First-principles data

r²SCAN run on Mo5AlTi (Fmm2, orthorhombic), 3 GPa finished: a = 3.166 Å, lattice constant b = 4.445 Å, unit cell dimension c = 30.59 Å, density ρ = 8.557 g/cc, mean nearest-neighbor separation = 2.687 Å, d_min(Mo–first shell) = 2.651 Å
r²SCAN run on TaNi2B4 (Immm), at 3 GPa finished: a = 3.018 Å, lattice constant b = 3.169 Å, unit cell dimension c = 12.42 Å, density ρ = 9.550 g/cc, mean nearest-neighbor separation = 1.931 Å, d_min(B–first shell) = 1.758 Å
r²SCAN run on PtBa2O2F2 (I4/mmm, tetragonal), biaxial ε∥ = -1.2%, (110) plane finished: a = 4.143 Å, unit cell dimension c = 13.98 Å, density ρ = 7.471 g/cc, mean nearest-neighbor separation = 2.381 Å, d_min(Ba–first shell) = 2.614 Å, longest Ba bond length in the first coordination shell = 2.812 Å
HSE06 run on ilmenite-type TiZnO3 finished: a = 5.073 Å, unit cell dimension c = 13.93 Å, density ρ = 5.173 g/cc, mean nearest-neighbor separation = 1.900 Å, d_min(O–first shell) = 1.867 Å, longest O bond length in the first coordination shell = 2.245 Å; vs experiment: a = 5.079, c = 13.927 Å (ilmenite), density = 5.16 g/cm³
r²SCAN run on ordered Mg0.5Cd0.25Zn0.25S (Cm, monoclinic) finished: a = 6.923 Å, lattice constant b = 11.97 Å, unit cell dimension c = 13.19 Å, density ρ = 3.281 g/cc, mean nearest-neighbor separation = 2.401 Å, conventional unit-cell parameter β = 99.95 degrees
PBEsol run on Li3BrI2 (Imm2, orthorhombic) finished: a = 4.365 Å, lattice constant b = 13.10 Å, unit cell dimension c = 6.119 Å, density ρ = 3.364 g/cc, mean nearest-neighbor separation = 2.592 Å
r2SCAN+rVV10 run on WOCl2 (C2/m, monoclinic), 1.5 GPa finished: a = 12.47 Å, lattice constant b = 3.779 Å, unit cell dimension c = 6.398 Å, density ρ = 6.192 g/cc, mean nearest-neighbor separation = 2.160 Å, d_min(W–first shell) = 1.891 Å; vs experiment: WOCl2 (monoclinic) at ambient pressure: density = 5.92 g/cm³
r2SCAN+rVV10 run on SnSi4C3Ge2 (Imm2, orthorhombic) finished: a = 3.116 Å, lattice constant b = 3.226 Å, unit cell dimension c = 31.79 Å, density ρ = 4.285 g/cc, mean nearest-neighbor separation = 2.025 Å